First-principles data

A substitutional Rh impurity at the Zr site (RhZr) in monoclinic ZrO₂ (space group P2₁/c, No. 14) (charge -3, atom: Rh with 4 O at 1.99 to 2.09 Å and 1 Zr at 2.72 Å, part of the defect) was studied in HSE06 ΔSCF on r2SCAN geometries (remark: such values missed their lab check, which had only other elements), where its Rh 3d binding energy minus that of rhodium substituting for zirconium in charge state -1 equals -3.58 eV.